DFT results

Pm-3m CsBr(110) on F-43m GaSb(110) | r²SCAN+rVV10 with HSE06 band edges | VBM of CsBr relative to GaSb -1.88 eV | CBM of CsBr relative to GaSb 3.07 eV
interface of In0.5625Al0.1875Ga0.25As with In0.4375Ga0.5625As0.4375Sb0.5625 (substrate: InAs(110)) | HSE06 + SOC | CBM of In0.4375Ga0.5625As0.4375Sb0.5625 relative to In0.5625Al0.1875Ga0.25As 0.331 eV | VBM of In0.5625Al0.1875Ga0.25As relative to In0.4375Ga0.5625As0.4375Sb0.5625 -0.399 eV | calculated Eg(In0.5625Al0.1875Ga0.25As) 0.375 eV | calculated Eg(In0.4375Ga0.5625As0.4375Sb0.5625) 0.308 eV
YCu5(10-10) (P6/mmm)/NaErS2(0001) (R-3m) interface | r²SCAN+rVV10 with HSE06 band edges (remark: this method failed a lab check: a barrier's change between two metals on one substrate; 4f levels left out) | φBn 1.54 eV | φBp 1.60 eV
MoSi2(110) (I4/mmm)/BiO2(111) (C2/c) interface | r²SCAN+rVV10 with HSE06 band edges (remark: this method failed a lab check: a barrier's change between two metals on one substrate) | φBn 0.151 eV | φBp 2.16 eV
BiOCl/GeSe heterobilayer | HSE06 with r²SCAN's spin-orbit shift | calculated Eg(GeSe) 1.82 eV | calculated Eg(BiOCl) 3.51 eV
Im-3m Na(110) on C2/c Nb2O5(100), fit 2 | r²SCAN+rVV10 | shortest interatomic distance across the interface 2.23 angstrom | interface dipole (ID) -1.94 eV
interface of PbSnO3 with SrZrO3 (substrate: SrZrO3(001)) | a dielectric-dependent hybrid + SOC | VBM of PbSnO3 relative to SrZrO3 0.980 eV | calculated Eg(PbSnO3) 3.03 eV | calculated Eg(SrZrO3) 5.93 eV
AgYTe2(100) (P-421m)/WSe2(0001) (P63/mmc) | r²SCAN+rVV10 with HSE06 band edges | VBM of AgYTe2 relative to WSe2 -0.775 eV | CBM of AgYTe2 relative to WSe2 -0.753 eV
Cu(110) (Fm-3m)/NiBr2(0001) (R-3m) interface | r²SCAN+rVV10 with HSE06 band edges (remark: this method failed a lab check: a barrier's change between two metals on one substrate) | φBn 1.05 eV | φBp 2.23 eV
Al(111) (Fm-3m)/YAlO3(100) (Pnma) stack | r²SCAN+rVV10 | shortest interatomic distance across the interface 1.85 angstrom | interface dipole (ID) 0.925 eV
SiGe(110) (F-43m)/Ga2Te5(101) (I4/m) stack | r²SCAN+rVV10 | work of separation W_sep 1.21 J m-2 | shortest interatomic distance across the interface 2.45 angstrom | interface dipole (ID) 0.479 eV
V2Ti3Ge3 (P63/mcm) | GGA-PBEsol | ΔHf -0.68 eV/atom